| crystal | symmetry | case | theory | remark | electronic DOS in a window of about ±0.4 eV centered on the Fermi energy [states/eV per atom] |
|---|---|---|---|---|---|
| SnGe5 | C2/m | As dopant on a Sn site, x_As = 25% | DFT (LDA) | - | 0.126 |
| NiPt3GeSi3 | Pm | neutral Si antisite on the Ge site, 32-atom simulation cell | DFT-PBE | - | 0.296 |
| Al2Mo3Nb3C4 | P-3m1 | Ti dopant on a Mo site (6-fold site), x_Ti = 16.7% | rSCAN | - | 0.417 |
| ThAl2 | Fd-3m | Ge substituting for Al, 1 in 16 | DFT-r2SCAN | - | 0.723 |
| hcp scandium | - | - | r2SCAN+rVV10 | - | 1.667 |
| Ti4C3N | R-3m | S dopant on a N site, substituted fraction x = 1/4 | DFT (LDA) | - | 0.234 |
| Al2W3Hf3C4 | P3m1 | Zr dopant on a Hf site (site 2 of 3), substituted fraction x = 1/12 | DFT-PBE | doubtful: the cells may differ in a second way, such as a distortion that only some of them made, so their differences needn't come from the stated change | 0.365 |
| MoWTi2S8 | P3m1 | As dopant on a S site (site 5 of 8), substituted fraction x = 1/24 | PBE+D3(BJ) | - | 0.331 |